First-principles data

With HSE06@PBE, we obtain for the F_O defect (site 4 of 4) in monoclinic ordered YTa₀.₅Nb₀.₅O₄ (C2) (1 in 16) a calculated maximum bandgap in the neighbourhood of the Fermi energy of 4.168 eV, a calculated occupied-unoccupied gap of 1.211 eV, a net spin magnetic moment per cell of 1 μ_B and a largest local spin magnetic moment μ_spin of 0.489 μ_B. Calculations on an isolated sheet of rhombohedral ordered InSe₀.₅S₀.₅ (R3m) (1 layer) with RPBE+D3 (remark: doubtful) yield an EA of 4.42 eV.